Simulation summary

When trigonal Hf3Mg5N2 in P-3m1 is calculated with r²SCAN, the volume per atom is 18.1 Å^3/atom.
When the point defect Mg_Sc in wolframite-type scandium tantalate is calculated with the study of a defect (r2SCAN, against HSE06's band edges, with one trapped carrier's self-interaction removed), the formation energy of the dopant with the Fermi level at midgap is -0.27 eV.
We ran r2SCAN+rVV10 on Zr15Ag2Hg2Sb in R-3m and found that its net magnetization is 0.00 μB per atom.
When triclinic CuO24ScTi11 in P-1 is calculated with r2SCAN+U, the incompressibility is 184 GPa.